Computed values

Calculations on a (1 1 4)-oriented tetragonal InPd7 surface (I4/mmm) with RPBE (remark: on (114)) yield an Ea(H2S(g) dissociative adsorption, RPBE) of 0.00 eV.

With RPBE, we obtain for the (110) surface of FeCo2B (Pnma) (remark: on (110), with the saddle 0.30 eV below the gas) an Ea(H2S(g) dissociative adsorption, RPBE) of 0.00 eV.

With RPBE, we obtain for a (1 1 1)-oriented cubic CdAg7 surface (Fm-3m) (remark: on the Ag side of (111), next to Ag) an Ea(H2S(g) dissociative adsorption, RPBE) of 0.96 eV, a RPBE transition-state energy for H2S dissociation of 0.96 eV and a final-state energy EFS for H2S dissociation (adjacent fragments, RPBE) of 0.19 eV.

Calculations on a (2 1 0)-oriented orthorhombic NiNbSi surface (Pnma) with RPBE (remark: on (210), with the saddle 0.29 eV below the gas) yield an Ea(H2S(g) dissociative adsorption, RPBE) of 0.00 eV.